Calculated properties

Crystal & Space group & Method & CIE L* & CIELAB red-green coordinate a* & b* coordinate in CIELAB colour space & C*_ab \\
\hline
tetragonal Zn2Pd2Ca & I4/mmm & r2SCAN & 85 & -2 & 11 & 11 \\
YZnF6 & Fm-3m & r2SCAN & 14 & 3 & -29 & 29 \\
cubic RuCaBa2O6 & Fm-3m & r2SCAN & 56 & 5 & -6 & 8 \\
orthorhombic Sn4Ni4Sc3 & Immm & r2SCAN & 73 & 3 & -1 & 3 \\
rhombohedral Cd4KSb3 & R-3m & r2SCAN+rVV10 & 72 & -4 & -8 & 9 \\
orthorhombic GaYCaGe & Amm2 & r2SCAN & 70 & 3 & -4 & 5 \\
rhombohedral La2NS & R-3m & r2SCAN & 35 & 4 & -27 & 27 \\
La3RhNTe & P21/m & r2SCAN+rVV10 & 65 & 1 & -4 & 4 \\
Ba2Zn4InSn3 & P-4m2 & r2SCAN & 78 & 0.00 & -4 & 4 \\
cubic Rh16Zr6Si7 & Fm-3m & r2SCAN & 80 & -3 & 0.00 & 3 \\
tetragonal InRhY2 & P4/mmm & r2SCAN & 74 & -2 & 2 & 3 \\
rhombohedral Ga12Ir6Ba & R-3m & r2SCAN & 75 & -3 & 1 & 3 \\
tetragonal Al5PtIr4 & P4/mmm & r2SCAN & 74 & 3 & 7 & 8 \\
hexagonal Zn3CuNi5 & P-62m & r2SCAN & 81 & 0.00 & 13 & 13 \\
monoclinic RuSc3Ge3 & C2/m & r2SCAN & 72 & -2 & -2 & 2 \\
monoclinic Pd4BaGe & C2/m & r2SCAN & 75 & 2 & 1 & 2 \\